{"formula": "YPt2Si2", "sg": "I4/mmm", "xc": "r2SCAN+rVV10", "mean atomic volume [Å³/atom]": 16.9}
{"formula": "In3SbTe3", "sg": "Cm", "case": "temperature: 300, grain: 20", "xc": "Boltzmann equation in r2SCAN+rVV10", "direction-averaged lattice contribution to the thermal conductivity at 300 K from Boltzmann transport theory at the r2SCAN level [W/(m·K)]": 1.65, "lattice thermal conductivity along the least conductive direction at 300 K (BTE, r2SCAN) [W/(m·K)]": 1.12, "ratio of κL in the most conductive direction to that in the least conductive at 300 K (Boltzmann transport, r²SCAN)": 2.23, "average phonon broadening relative to mode frequency at 300 K from the BTE with the r2SCAN functional [%]": 1.89, "relative coherence contribution to the lattice thermal conductivity at 300 K (BTE, r2SCAN) [%]": 2.99, "average κ_lat (r2SCAN+vdW, 300 K, grain size 20 nm) [W/(m·K)]": 0.821}
{"formula": "NbGa3", "sg": "I4/mmm", "xc": "r2SCAN", "modulus of rigidity [GPa]": 98, "Young's modulus [GPa]": 238}
{"formula": "monoclinic SnZnSbP", "sg": "Cc", "xc": "optB86b-vdW", "formation energy per atom [eV atom⁻¹]": -0.09}
{"formula": "monoclinic Ge2Te3", "sg": "C2/c", "xc": "HSE06", "calculated band-gap energy [eV]": 1.50}
{"formula": "cubic NiTcTi2", "sg": "Fm-3m", "xc": "r2SCAN", "volumetric mass density [g/cm3]": 7.44, "formation energy with respect to competing phases [meV per atom]": 17, "E_coh per atom [eV atom⁻¹]": 5.57, "electronic density of states at the Fermi level N(EF) [per eV per atom]": 0.76}
{"formula": "rhombohedral GaZnAsS", "sg": "R3m", "xc": "r2SCAN", "electronic contribution to the dielectric constant from r2SCAN": 7.91}
{"formula": "hexagonal SrAlBO3F2", "sg": "P-62c", "case": "temperature: 300", "xc": "Boltzmann equation in PET-MAD, on a structure that the potential relaxed and DFT didn't", "wave-like tunneling fraction of κL at 300 K from the Boltzmann transport equation with a machine learning potential [%]": 14.47, "4ph share of the total scattering rate of heat-carrying phonons at 300 K (phonon BTE with an ML potential) [%]": 18.7, "phonon mean free path at 50% cumulative lattice thermal conductivity at 300 K (BTE, machine-learning potential) [nm]": 3.5, "κ_lat (a axis, 300 K, MLIP-BTE) [W/(m·K)]": 2.38, "b-axis lattice thermal conductivity at 300 K (machine-learned interatomic potential, phonon BTE) [W/(m·K)]": 2.38, "c-axis lattice thermal conductivity at 300 K from the Boltzmann transport equation with a machine-learned potential [W/(m·K)]": 2.20}
{"formula": "cubic Bi3Pd12Mn", "sg": "Im-3m", "xc": "r2SCAN", "magnetic moment [μB per atom]": 0.00}
{"formula": "Zr3TaC3N", "sg": "R3m", "xc": "r2SCAN", "mean atomic volume [Å³/atom]": 12.3}
{"formula": "cubic perovskite LAO", "xc": "HSE06, with r2SCAN's spin-orbit correction", "calculated band gap energy Eg of the photodiode material [eV]": 4.85}
{"formula": "monoclinic MgTi2O10P2", "sg": "P21/c", "xc": "r2SCAN+U", "formation energy per atom [eV atom⁻¹]": -2.98}
{"formula": "tetragonal OsPa2(101) slab", "sg": "I4/mcm", "xc": "r2SCAN+rVV10", "surface energy γ [J/m2]": 2.08}
{"formula": "CdAl4As4Se", "sg": "R3m", "case": "temperature: 600", "xc": "Boltzmann equation in r2SCAN+rVV10", "direction-averaged lattice contribution to the thermal conductivity at 600 K from Boltzmann transport theory at the r2SCAN level [W/(m·K)]": 6.62, "lattice thermal conductivity along the least conductive direction at 600 K (BTE, r2SCAN) [W/(m·K)]": 2.30, "ratio of κL in the most conductive direction to that in the least conductive at 600 K (Boltzmann transport, r²SCAN)": 3.82, "average phonon broadening relative to mode frequency at 600 K from the BTE with the r2SCAN functional [%]": 1.60, "relative coherence contribution to the lattice thermal conductivity at 600 K (BTE, r2SCAN) [%]": 2.00}
{"formula": "monoclinic Ga4BaO7", "sg": "C2/c", "xc": "Boltzmann equation in r2SCAN", "relative coherence contribution to the lattice thermal conductivity at 300 K (BTE, r2SCAN) [%]": 8.28, "ratio of κL in the most conductive direction to that in the least conductive at 300 K (Boltzmann transport, r²SCAN)": 1.68, "lattice thermal conductivity along the least conductive direction at 300 K (BTE, r2SCAN) [W/(m·K)]": 3.70, "average phonon broadening relative to mode frequency at 300 K from the BTE with the r2SCAN functional [%]": 1.89, "orientationally averaged κ_lat at 300 K from r2SCAN [W/(m·K)]": 4.65}
{"formula": "monoclinic SnCdCu2Se3S", "sg": "Cm", "case": "temperature: 300, mass of: S, mass: 79.0", "xc": "Boltzmann equation in r2SCAN, with S's mass set to 79", "remark": "without scattering by electrons", "Tr(κph)/3 at T = 300 K from the phonon Boltzmann equation at the r2SCAN level, with one atomic species assigned a different mass [W/(m·K)]": 4.65, "largest principal value of the r2SCAN BTE lattice thermal conductivity tensor at 300 K with the mass of one element artificially altered [W/(m·K)]": 5.14, "κ_lat along the lowest-conductivity axis (T = 300 K, BTE, r²SCAN, mass of one atomic species changed) [W/(m·K)]": 4.18, "κL,max/κL,min at 300 K (r²SCAN, BTE, mass of one element modified)": 1.23, "isotopically pure average lattice thermal conductivity at 300 K (r2SCAN, BTE, one element's mass changed) [W/(m·K)]": 4.68, "κL along a at 300 K (BTE, r2SCAN, one element's mass modified) [W/(m·K)]": 5.14}
{"formula": "monoclinic GaCdAgTe3(010) slab", "sg": "Cc", "xc": "r2SCAN+rVV10", "ionization potential [eV]": 5.08}
{"formula": "trigonal Ta2ZrC3", "sg": "P-3m1", "xc": "r2SCAN", "volumetric mass density [g/cm3]": 11.58, "formation energy with respect to competing phases [meV per atom]": -1, "electronic density of states at the Fermi level N(EF) [per eV per atom]": 0.26}
{"formula": "orthorhombic Hg2Ag5Mg", "sg": "Pbam", "xc": "r2SCAN+rVV10", "volumetric mass density [g/cm3]": 11.12, "formation energy with respect to competing phases [meV per atom]": 5, "E_coh per atom [eV atom⁻¹]": 2.46, "electronic density of states at the Fermi level N(EF) [per eV per atom]": 0.25}
{"formula": "orthorhombic AuPtBa2", "sg": "Amm2", "xc": "r2SCAN", "mean atomic volume [Å³/atom]": 31.5}
{"formula": "rhombohedral W5Ta2", "sg": "R-3m", "xc": "r2SCAN", "compression modulus [GPa]": 285}
{"formula": "monoclinic CdCu2SiSeS3", "sg": "Cm", "case": "temperature: 300", "xc": "r2SCAN", "lattice thermal conductivity along the most conductive direction at 300 K (BTE, r2SCAN) [W/(m·K)]": 4.48, "κL (avg., isotopically pure, 300 K, r2SCAN-BTE) [W/(m·K)]": 3.96, "Γ_4ph/Γ_total of heat-carrying phonons at 300 K (r2SCAN, BTE) [%]": 15.3, "phonon mean free path at 50% cumulative lattice thermal conductivity at 300 K (BTE, r2SCAN) [nm]": 131.2, "κph,a (300 K, r2SCAN BTE) [W/(m·K)]": 4.46, "r2SCAN lattice thermal conductivity κL in the b direction at 300 K from the phonon Boltzmann equation [W/(m·K)]": 4.31}
{"formula": "cubic Be3ZnTe4(100) slab", "sg": "P-43m", "xc": "r2SCAN", "surface energy γ [J/m2]": 0.62}
{"formula": "rhombohedral VTi6O12", "sg": "R-3", "xc": "r2SCAN, with independent particles", "thin-film extinction coefficient (k) at λ = 193 nm": 1.44, "thin-film refractive index (n) at λ = 193 nm": 2.61}